{"formula": "SnMoS4", "sg": "P-6m2", "case": "In substituting for Sn, 25% In", "xc": "PBE0", "calculated widest gap in the density of states around EF [eV]": 0.824, "calculated energy gap between occupied and unoccupied states [eV]": 0.000}
{"formula": "HfSnSi2O8", "sg": "I-4m2", "case": "Ti substituting for Sn, 1 in 4", "xc": "PBE", "calculated widest gap in the density of states around EF [eV]": 2.683, "calculated energy gap between occupied and unoccupied states [eV]": 2.683}
{"formula": "GeSi2N4", "sg": "P21/m, monoclinic", "case": "substitutional C impurity at the N site (site 1 of 4), 6.25% C doping", "xc": "HSE06", "calculated energy gap between occupied and unoccupied states [eV]": 2.054, "net spin magnetic moment per cell [μB]": 1, "largest local spin magnetic moment μ_spin [μB]": 0.397}
{"formula": "Sn3O4", "sg": "P42/mbc, tetragonal", "xc": "PBEsol", "harmonic mean of the directional hole effective masses [m₀]": 1.037, "frequency of the highest optical mode at Γ in the computed cell [cm^-1]": 594.9}
{"formula": "Si3GeSn2 (100) surface", "sg": "Imm2, orthorhombic", "case": "hydrogen-terminated film, 8.2 Å thick", "xc": "PBEsol", "E_vac − E_VBM [eV]": 4.48}
{"formula": "CsCNS (100) surface", "sg": "Pnma, orthorhombic", "case": "slab thickness = 12.3 Å", "xc": "HSE06@PBE", "electron affinity [eV]": 1.12}
{"formula": "chalcopyrite BeSiN2", "sg": "I-42d", "case": "(110) surface, 8.6 Å film", "xc": "RPBE", "E_vac − E_VBM [eV]": 6.05}
{"formula": "LiZnPTe2Se2", "sg": "C2", "xc": "optB86b-vdW", "remark": "doubtful: it includes the strain energy of another functional's geometry", "enthalpy of mixing ΔH_mix from the I-4 end members LiZnPTe4 and LiZnPSe4 [meV per atom]": 4.531}